Calculations on a neutral W antisite on the Se site (WSe) (site 1 of 3) in W2SSe3 (space group P3m1, trigonal) (24 atoms per supercell) with r2SCAN+rVV10 yield a maximum site-projected spin moment of 1.412 μ_B. Calculations on a neutral Mo antisite on the W site (MoW) in WMoSSe3 (space group P3m1, trigonal) (24 atoms per supercell) with HSE06@PBE yield a calculated widest gap in the density of states around E_F of 1.297 eV and a calculated energy gap between occupied and unoccupied states of 1.297 eV.